First-principles data

* SnCdRh [#129]: r2SCAN meta-GGA K0 97 GPa
* TiSi5O12 [#5], H at an interstitial site: r2SCAN, against HSE06's band edges EC − ED 1.95 eV, acceptor ionization energy ΔEA from the valence band edge 4.98 eV, energy separation between the deepest defect level and the nearest band edge 1.95 eV, formation energy of interstitial H⁺ with the Fermi level at the valence band maximum (H2 gas reference) -2.17 eV
* Al4GaPd4 [#166]: r2SCAN meta-GGA mass density 7.33 g/cc, energy above the lowest-energy combination of other phases 34 meV per atom, cohesive energy 4.52 eV/atom, Fermi-level density of states 0.23 per eV per atom
* PtSe4 [#14]: r2SCAN+D4 K0 36 GPa
* NiBi2O4 [#135]: r2SCAN meta-GGA mass density 8.15 g/cc, cohesive energy 4.16 eV/atom
* Pb2TiHf [#139]: r2SCAN meta-GGA (remark: the magnetic order is undecided) net magnetic moment μ 0.06 μ_B/atom
* KNaLiTlF6 [P21]: r2SCAN meta-GGA K0 42 GPa
* Ga4O5F2 [#12]: r2SCAN+rVV10 net magnetic moment μ 0.00 μ_B/atom
* Al3GaTe6 [#2]: r2SCAN meta-GGA K0 12 GPa
* NaTl3Ag2Mg2Hg2S10 [C222]: r2SCAN meta-GGA shear modulus G 14 GPa, E-modulus 38 GPa
* Cu2AgO4 [#14], (10-1) surface: r2SCAN meta-GGA surface energy 0.55 J/m^2
* Th3P4-type zirconium(IV) nitride, (411) surface: r2SCAN meta-GGA (remark: may be polar) surface energy 2.24 J/m^2
* Nb4Ti13O4N15 [#164]: r2SCAN meta-GGA formation energy per atom -1.97 eV/atom
* CdAg2SiTe3Se [#8]: HSE06 hybrid DFT theoretical direct gap Eg^dir 1.14 eV, theoretical band gap with SOC 0.99 eV
* BiKTe2 [#166]: HSE06 with spin-orbit coupling theoretical Eg 0.80 eV
* Er2RhSi3 [C2221], (021) surface: r2SCAN+rVV10 electron work function 3.97 eV
* scandium dioxide [#12]: r2SCAN meta-GGA K0 191 GPa
* BeNiTi47Ge47 [#6]: r2SCAN meta-GGA net magnetic moment μ 0.00 μ_B/atom
* CaLiP [#62]: r2SCAN meta-GGA K0 51 GPa
* strontium titanate [#194]: r2SCAN+U+rVV10 mass density 4.97 g/cc, energy above the lowest-energy combination of other phases 52 meV per atom [measured: SrTiO3 (Pm-3m): density 5.13 g/cm³ (specific gravity)]
* In7CuCo2 [#139]: r2SCAN+rVV10 mass density 8.30 g/cc, energy above the lowest-energy combination of other phases 34 meV per atom, cohesive energy 3.26 eV/atom, Fermi-level density of states 0.32 per eV per atom
* CsRbSH2Se [#6]: evGW0 theoretical Eg 5.66 eV
* V2SnO4 [#1]: r2SCAN meta-GGA formation energy per atom -2.16 eV/atom
* tungsten trioxide [#38]: r2SCAN meta-GGA net magnetic moment μ 0.00 μ_B/atom